Simulation summary

Compound & Space group & System & Theory & Remark & Result \\
\hline
Ca-Mg-Ag compound CaMgAg & I4mm & - & LDA & doubtful & density of electronic states g(E) within roughly 0.2 eV on either side of the Fermi level 0.510 states/eV per atom \\
Ti-Mo-Ni-Zn compound TiMoNi$_2$Zn$_2$ & P$\bar{3}$m1 & - & WC & - & density of electronic states g(E) within roughly 0.2 eV on either side of the Fermi level 0.430 states/eV per atom \\
strontium lanthanum zinc antimonide SrLaZn$_2$Sb$_2$ & P$\bar{3}$m1 & on the lattice of SrLaCu2Sb2 & revTPSS & - & density of electronic states g(E) within roughly 0.2 eV on either side of the Fermi level 0.580 states/eV per atom \\
TiW$_2$SiC$_4$ & P3m1 & +2% biaxial strain in the (0001) plane, other dimensions held & PBEsol & - & density of electronic states g(E) within roughly 0.2 eV on either side of the Fermi level 0.476 states/eV per atom; strain-induced change in total energy 13.71 meV atom⁻¹; mean biaxial stress (tension positive) 8.690 GPa \\
V-Mo-Re compound V$_2$MoRe & F$\bar{4}$3m & on the lattice of V2MoCr & PBEsol+SOC & - & density of electronic states g(E) within roughly 0.2 eV on either side of the Fermi level 0.462 states/eV per atom \\
germanium telluride & Cmc2$_1$ & - & SCAN & - & density of electronic states g(E) within roughly 0.2 eV on either side of the Fermi level 0.194 states/eV per atom; ⟨v$_F$⟩ 5.546 10⁵ m/s \\
CaPdRhP2 & I-4m2 & - & SG4 & - & density of electronic states g(E) within roughly 0.2 eV on either side of the Fermi level 0.495 states/eV per atom \\
Al-Sc-Pd compound Al$_2$ScPd$_2$ & C2/m & on the lattice of Mg2ScPd2 & WC & - & density of electronic states g(E) within roughly 0.2 eV on either side of the Fermi level 0.332 states/eV per atom \\